DFT results

- NaAlF4 (sodium aluminum fluoride) (Cmcm, orthorhombic): PBE bulk modulus K 65 GPa
- Tl3PbF5 (thallium lead fluoride) (P4/nmm, tetragonal): r2SCAN+rVV10 bulk modulus K 24 GPa
- YbCuSb (ytterbium copper antimonide) (P63/mmc, hexagonal): r2SCAN bulk modulus K 63 GPa
- Lu2Au2Cd (P4/mbm), no spin: r2SCAN bulk modulus K 94 GPa